Calculations on a single Co adatom on the Cu_0.75Zr_0.25 top layer of Cu(111) with r2SCAN+rVV10 (remark: the adatom is metastable, as it's lower once it enters or rearranges the surface; functionals disagree on its spin; the added element's arrangement is assumed) yield an energy change when the adatom swaps with a surface atom of -0.908 eV.
Calculations on the etch step HBr(g) → Br (on 1 Al) + H (on 1 O), with the surface's O-Al and O-Al formed (HBr splitting its H-Br bond, starting over Al and O) on adsorbate-free α-Al2O3(0001) (1.37 nm² slab cell) with r2SCAN+rVV10 (remark: not checked against measurements; no saddle was found) yield a barrier height measured from the initial state of the reaction path of 0.00 eV.
Calculations on a Cd monovacancy in zinc-blende cadmium(II) telluride (N↑ − N↓ equivalent to 0 μB at q = 0 and 1 μB at q = -1) with HSE06 (remark: one charge is never the lowest (negative U); from an extrapolated curve; such values missed their lab check) yield a Franck–Condon relaxation energy in charge state 0 after a vertical transition from charge state -1 of 0.97 eV and a Franck–Condon relaxation energy in charge state -1 after a vertical transition from charge state 0 of 1.43 eV.
With transition-state theory on r2SCAN+rVV10, we obtain for the reaction Zn-O + H2O → Zn-OH + H-O of one molecule with one Zn-O bond in amorphous ZnSnO3 (at one 1.98 Å bond picked for a low product, with the attacked Zn bonded to 5 O, and the leaving O to 2 Zn and 2 Sn at angles of 94°, 102° and 108° to the bond) (remark: not checked against measurements; a learned potential made the glass; other bonds change too; may be several orders of magnitude too high; the search is unsure in glasses with a metal; the attacked bond doesn't fully break; no tunnelling or back reaction) a log10 per-bond rate (s⁻¹, equilibrated with 1 bar of gas, 25 °C) of -12.3.
With r2SCAN+rVV10, we obtain for Zr adatom on a free-standing GaS monolayer containing a single top-layer S vacancy (as adsorbed, incident from above) (remark: this method missed its lab check) an out-of-plane position relative to the sheet center plane of 2.96 Å.
With optB86b-vdW on r2SCAN geometries, we obtain for Sc diffusion by exchange with a vacancy in Ta2C (ditantalum carbide) (P-3m1) (substitutional on the Ta site, paired with V_Ta) (remark: not checked against measurements; activation energies built on it missed their lab check) a migration energy in the (001) plane of 3.47 eV, an upper bound on the migration barrier for three-dimensional diffusion of 6.10 eV and a highest transition-state energy among the impurity hops, referenced to the ground-state impurity–vacancy complex of 3.29 eV.
With PBEsol on r2SCAN+rVV10 geometries, we obtain for anatase TiO2 with 1 La for Ti and 1 interstitial Li in 16 formula units (lowest arrangement found, stress-free, space group P1, the ideal anatase cell's axes a ≤ b) (remark: not checked against measurements) an average BEC of La along a of 4.45 e, an average Born effective charge of La along the b axis of 4.54 e, an average Born effective charge of La along the c axis of 4.66 e, an average BEC of Ti along a of 6.20 e, an average Born effective charge of Ti along the b axis of 6.15 e and an average Born effective charge of Ti along the c axis of 5.45 e.
Calculations on an H atom (neighbours Zn at 1.60 Å (which has 4 O), Zn at 1.68 Å (2 O); nearest O at 2.60 and 2.82 Å) at an O vacancy holding one H (charge -1; as H on metal; the missing O was bonded to 2 In and 2 Zn; nearest metals Zn at 1.7 Å, Zn at 1.9 Å, In at 2.4 Å, Zn at 2.5 Å and Ga at 3.2 Å) in amorphous oxide with a metal composition of In:Ga:Zn = 3:1:1 with LAK on r2SCAN geometries (remark: such values missed their lab check, which had only other elements; a learned potential made the glass; it may ionize in a larger cell; metals trap two of the electrons, and in HSE06 such forms are almost never as stable as charge +1; includes a lasting rearrangement of the glass) yield a C_Q(²H) of 0.103 MHz and a quadrupolar asymmetry parameter ηQ of 0.06.
Calculations on cleavage on the (111) plane of SrO (Fm-3m) (cut between atomic planes 1.49 Å apart, with Sr outermost on one side and O on the other) with PBEsol on rescaled r2SCAN geometries (remark: not checked against measurements; may depend on the slab's thickness) yield a relaxed cleavage energy (sum over both faces, 1×1 cell) of 6.88 J m-2 and an unrelaxed work of separation (both surfaces combined) of 7.61 J m-2.
With rev-vdW-DF2, we obtain for a 4-atom Nb cluster on β-Si3N4(10-10) with 4.5 NH2 and 4.5 NH per nm² (no chemical reaction with the support) (remark: the same calculation in r2SCAN+rVV10 missed its lab check; may include a change of the surface itself; rests on an intact structure that is metastable against reacting with the surface; the flat form isn't level) a ΔE(upright or heaped − flat-lying) of -0.44 eV.
Calculations on a freestanding 1.47-nm-thick (100)-oriented thin film of AlCu3 (Pmmn) (a shorter than b, 7 atomic layers, 300 K, current along [010]) with r²SCAN (remark: not checked against measurements) yield a width-normalized ballistic conductance at ΔEF = -0.2 eV of 16.4 G₀/nm, a width-normalized ballistic conductance at ΔEF = -0.1 eV of 16.3 G₀/nm, a width-normalized ballistic conductance at ΔEF = +0.1 eV of 18.0 G₀/nm and a width-normalized ballistic conductance at ΔEF = +0.2 eV of 18.5 G₀/nm.
Calculations on an F atom (in C5HF6O2; bonded to C; F-C 1.33 Å; one of 3 alike) of reacted hexafluoroacetylacetone (enol) (split into C5HF6O2 (on Hf) and H (on O)) on fluorinated m-HfO2(001) with 7.6 bridging F/nm² (coverage 0.95 × 10¹⁴ cm⁻²) with HSE06 ΔSCF on r2SCAN+rVV10 geometries (remark: not checked against measurements; one of several forms of this termination; the surface is metastable, as it has a lower form; other products may be lower) yield a core-level F 1s binding-energy shift (relative to F bonded to C in gaseous Hhfac, F-C 1.35 Å) of -0.60 eV.
Calculations on N2H4* → 2 NH2* on (CH3)3CN-precovered Mo(321) (3.0 (CH3)3CN/nm²) (slab cell with a surface area of 1.67 nm²) with optB88-vdW//rev-vdW-DF2 (remark: the same calculation in rev-vdW-DF2 missed its lab check on clean surfaces' barriers; the layer has a lower arrangement that the search missed; the layer rearranges into a higher form than its reference, and a lower one may exist; the search may have missed a lower arrangement of the layer) yield a forward activation barrier from the adsorbed reactant of 0.16 eV and a reverse activation energy relative to the separately adsorbed products of 3.51 eV.
With r2SCAN+rVV10, we obtain for zinc blende ZnO with Se on 4.17% of the anion sites (stress-free, Zn48O46Se2 cell) (remark: not checked against measurements) a cell length a of 4.581 Å.
With BEEF-vdW on rescaled rev-vdW-DF2 geometries, we obtain for Pd in place of one N atom 4.3 Å below the TiN(100) surface (remark: the same calculation in rev-vdW-DF2 missed its lab check on pure metals) a substitution energy of Pd for N, Pd from solid Pd, N returned to gaseous NH3 minus 3/2 H2 of 5.96 eV.
With r2SCAN+rVV10, we obtain for monoclinic (P21/c) Hf0.5Zr0.5O2 with Sr on 6.25% of the cation sites and W on 6.25% of the cation sites (stress-free, one quasi-random Hf14Zr14Sr2W2O64 cell) (remark: not checked against measurements) a shortest edge length of the pseudo-cubic unit cell of 5.136 Å, an intermediate pseudocubic lattice constant of 5.234 Å and a length of the longest pseudocubic cell edge of 5.281 Å.
Calculations on the reaction cyclo[CCH2CHCHCHCH2CH2CH]* → cyclo[CCHCH2CH2CHCHCHCH]* + H* on Al/Cu-terminated θ-CuAl2(101) with harmonic transition-state theory on r2SCAN+rVV10//rev-vdW-DF2 (remark: the same calculation in rev-vdW-DF2 missed its lab check on barriers) yield a base-10 logarithm of the forward reaction rate constant in s⁻¹ at 200 °C of 1.7, a base-10 logarithm of the forward reaction rate constant in s⁻¹ at 300 °C of 3.7, a base-10 logarithm of the forward reaction rate constant in s⁻¹ at 400 °C of 5.1 and a log10 of the reverse rate coefficient in s⁻¹ per surface site at 300 °C, for unit coverages of the reacting species of 4.3.
Calculations on an O atom (in C5H7O2; bonded to C, and to Zn of the surface; one of 2 alike) of reacted acetylacetone (enol) (split into C5H7O2 (on Zn) and H (on O)) on wurtzite ZnO(10-10) hydroxylated to 3.0 terminal and 3.0 bridging OH plus 3.0 adsorbed H2O per nm² (coverage 0.75 × 10¹⁴ cm⁻²) with HSE06 ΔSCF on r2SCAN+rVV10 geometries (remark: not checked against measurements; other products may be lower) yield an O 1s binding energy minus that of O bonded to C in gaseous acetylacetone of -1.22 eV.
With PBEsol, we obtain for the band of the bend of SiH bonded to Ge (mixed with the bend of H bonded to two Si; one mode per cell) at the reacting site after the step SiH2Cl* → SiH* + HCl(g) (at two bonded surface atoms (Ge-SiH2Cl and Ge-H)) on otherwise hydrogen-covered silicon (110) face (1.3 nm² per periodic cell) (remark: not checked against measurements; the product may have lower forms) an IR intensity per cell from the dynamic dipole normal to the surface of 1.8 km/mol.
Calculations on the acid dissociation [Pb(C2H6O7P2)(H2O)3] ⇌ [Pb(C2H5O7P2)(H2O)3]⁻ + H⁺ in water (ligand, in any protonation state: 1-hydroxyethane-1,1-diphosphonate) with r2SCAN-D4/SMD//B3LYP-D4 with 12 explicit outer waters (remark: the same calculation in ωB97M-V/SMD missed its lab check; the method's mean absolute error on like measurements is 2.6 log units) yield an acid dissociation constant (pKa) at 25 °C of 3.0.
With PBEsol (partly with r2SCAN force constants) + T-matrix, we obtain for a B-for-Ga substitution in wurtzite gallium mononitride (uncharged) (remark: not checked against measurements; from a small supercell, whose images affect the defect strongly) a lowest phonon scattering resonance frequency (sharp or broad) from phase-shift analysis of 7.4 THz.
With transition-state theory with Eckart tunneling on r2SCAN-D4//ωB97X-D3(BJ), we obtain for the gas-phase silylation Rh(hfac)(CO)2 + SiH2Cl2 → Rh(SiHCl2)(CO)2 + Hhfac (Hhfac: hexafluoroacetylacetone (enol), hfac: hexafluoroacetylacetonate) (remark: not checked against measurements) a log₁₀ of the second-order rate constant (cm³ molecule⁻¹ s⁻¹) in the infinite-pressure limit at 100 °C of -26.5, a log₁₀ of the second-order rate constant (cm³ molecule⁻¹ s⁻¹) in the infinite-pressure limit at 200 °C of -24.0, a log₁₀ of the second-order rate constant (cm³ molecule⁻¹ s⁻¹) in the infinite-pressure limit at 300 °C of -22.4 and a log₁₀ of the second-order rate constant (cm³ molecule⁻¹ s⁻¹) in the infinite-pressure limit at 400 °C of -21.2.
With r2SCAN ΔSCF on HSE06 geometries, we obtain for a Si atom (bonded to 3 O at 1.66 to 1.67 Å and 1 Hf at 3.08 Å; 1.4 Å from the defect's centre; 2.6 Å into the amorphous SiO2 from the Si/SiO2 interface at the channel's lower face) at an O vacancy (charge 0; 2.6 Å into the amorphous SiO2 from the SiO2/HfO2 interface nearest the channel's lower face) in a stack of HfO2/SiO2 gate stack on Si(001) (remark: atoms' shifts narrowly missed their lab check; one small model of the interface; the frozen core made Si's shifts 12% too large in test molecules; includes this model's interface dipole) a Si 2p binding energy shift with respect to the average in the interior of defect-free silicon of 1.45 eV.
Calculations on a Fe-for-Si substitution in IrSi (iridium monosilicide) (Pnma) with r²SCAN (remark: not checked against measurements) yield a defect formation energy of dissolved Fe, chemical potentials fixed by bulk Fe and bulk Si of 2.36 eV.
With r²SCAN, we obtain for wurtzite-type AlN with strontium substituted on 8.33% and germanium on 8.33% of the cation sites (zero pressure, single Al40Sr4Ge4N48 SQS realization, uniform (no nucleation or domain walls) switching through the layered hexagonal structure) (remark: the same calculation in r2SCAN+rVV10 missed its lab check; real films switch at far lower fields) an intrinsic coercive field for forward switching, from the steepest slope of the energy path of 38.6 MV/cm and an ideal coercive field from the steepest point of the switching energy profile, backward of 38.6 MV/cm.
With rev-vdW-DF2, we obtain for an ordered monolayer of the carboxylic acid C11H5F17O2 (R-COOH → RCOO* + ½ H2, R = 1H,1H,2H,2H-perfluorodecyl) on pristine Ta-terminated θ-TaN (0001) surface (remark: this kind of calculation missed its lab check; at one density or more, a carboxylate has bent over, and binds through its carbon too) an energetically most favorable coverage on a per-molecule basis (out of 2.69, 3.36 and 3.84) of 3.36 molecules/nm².
Calculations on the band of the rock of CH3 bonded to N (mixed with the antisymmetric N-C stretch of CH3 bonded to N; the 2nd highest in wavenumber of 3 such; 6 modes per cell) at the reacting site after the step Ti(NMe2)4 → Ti(NMe2)3* + NMe2* on bare Ir(111) (1.0 nm² cell) with r2SCAN+rVV10 (remark: such values missed their lab check in r2SCAN+rVV10; the product may have lower forms) yield an intensity-weighted harmonic frequency ΣI_iω_i/ΣI_i of 1139 cm-1 and a harmonic frequency ω of the deuterated analog (D for H) of 937 cm-1.
With PBEsol, we obtain for the band of the Si-O stretch of OH bonded to Si (mixed with the bend of OH bonded to Si; motion of the slab's own bonds; the higher in wavenumber of 2 such; one mode per cell) at the reacting site after the step O-H* + SiCl4 → O-SiCl3* + HCl on a-SiO2 terminated by OH at an areal density of 4.1 nm⁻² (1.5 nm² per periodic cell) (remark: not checked against measurements; one small patch, and a learned potential made the glass; another conformer than in r2SCAN+rVV10; the product may have lower forms; less sure, as it couples to atoms that were held; rough, from few k-points) a total in-plane IR intensity per cell (both components added) of 26 km/mol.
With harmonic transition-state theory on optB88-vdW//rev-vdW-DF2, we obtain for the reaction Al(N(CH3)2)(dmap)* → Al(N(CH3)2)* + dmap* on Al-terminated NiAl(100) (dmap: 1-dimethylamino-2-propoxide) (remark: the same calculation in rev-vdW-DF2 missed its lab check on barriers; only an estimate, as no saddle converged) a base-10 logarithm of the forward reaction rate constant in s⁻¹ at 200 °C of 3.7, a base-10 logarithm of the forward reaction rate constant in s⁻¹ at 300 °C of 5.5, a base-10 logarithm of the forward reaction rate constant in s⁻¹ at 400 °C of 6.8 and a log10 of the reverse rate coefficient in s⁻¹ per surface site at 300 °C, for unit coverages of the reacting species of 5.3.
Calculations on the oxidation of the Ga–P bond in Ga(OH)2(H2O)-PH2 (a cluster model of GaP) by aqueous H2O2 in the presence of H3O⁺ (3 extra explicit H2O, preassociated etchant at 1 mol/L, multistep oxidation) with ωB97M-V/SMD//B3LYP-D4 (remark: this method missed its lab check; probably too high, as this functional overestimates saddles with a long O-O bond; the metal has fewer neighbors than in many solids, so may react far more easily than its film; the metal may hold too few waters; ωB97M-V's barriers on metals are below measured ones) yield a log10(k_Eyring/s⁻¹) per bond at 25 °C with 1 mol/L pre-associated etchant of -4.7.
With r2SCAN ΔSCF on r2SCAN+rVV10 geometries, we obtain for an S atom (bonded to 4 F, and to 2 Ru of the surface) of intact adsorbed SF4 on O(2×2)/Ru(0001) surface with hcp-site O at 1/4 ML coverage (coverage 0.99 × 10¹⁴ cm⁻²) (remark: not checked against measurements; at best metastable, as a reacted form is lower; a bond of the surface opens) a shift in S 2p3/2 core ionisation energy (binding energy plus adsorbate-free surface work function) relative to sulfur attached to 4 F in SF4 gas of -5.48 eV, a S 2p3/2 binding-energy shift excluding final-state relaxation, with the pre-adsorption surface work function added (reference: S bonded to 4 F in gas-phase SF4) of -0.79 eV and a final-state (FS) term of the S 2p3/2 CLS (ref. S bound to 4 F in SF4 gas, adsorbate-free surface WF added) of -4.69 eV.
With r2SCAN+rVV10, we obtain for the band of the O-H stretch of weakly hydrogen-bonded OH bonded to Hf and two La (one mode per cell) at the reacting site after the step O-H* + HfCl4 → O-HfCl3* + HCl on hydroxyl-covered (0001) facet of hexagonal-phase La2O3 (10.0 OH/nm²) (1.2 nm² per periodic cell) (remark: such values missed their lab check in r2SCAN+rVV10; one of several forms of this termination; the product may have lower forms) a harmonic frequency of 3695 cm-1 and a harmonic frequency ω of the deuterated analog (D for H) of 2687 cm-1.